PBEsol+DMFT predicts that B20 iron monosilicide has a max. long-lived d moment (PM state) of 0.289 μB and a maximum equal-time d-shell moment of 1.621 μB.
r2SCAN gives a Nb-for-Pt substitution (site 3 of 3) in Pt3Al [P4/mbm] (substitution level 1/24) a density of states N(E) averaged over approximately E_F ± 0.4 eV of 0.418 states/eV per atom.
r2SCAN gives a neutral As-on-Zr antisite defect (14-fold site) in Zr6RhAs2 [P31m] (27-atom supercell, elemental reference states) a formation enthalpy of 0.20 eV.
r2SCAN predicts that a Ta4N5(100) slab [I4/m] (film thickness 6.8 Å) has a surface formation energy of 2.22 J/m^2.
PBEsol gives Mg2NiTe3 [P6322] (remark: not the ground state; doubtful: the cell and its end members may not have kept one structure) an energy relative to the composition-weighted average of MgTe and NiTe in their P63/mmc forms of 200.8 meV atom⁻¹.
HSEsol+SOC gives a LaIrGe(001) slab [P213] (film thickness 9.7 Å) a work function Φ of 3.53 eV.
LDA gives an InSn2Sb(110) slab [I-42d] (film thickness 4.6 Å) a conduction band minimum below the vacuum level of 4.37 eV.
r2SCAN predicts that Pd4CuNiIn6 [I4/mmm] has a density of states N(E) averaged over approximately E_F ± 0.4 eV of 0.283 states/eV per atom and an energy relative to the composition-weighted average of Pd2CuIn3 and Pd2NiIn3 in their P4/mmm forms of -1.347 meV atom⁻¹.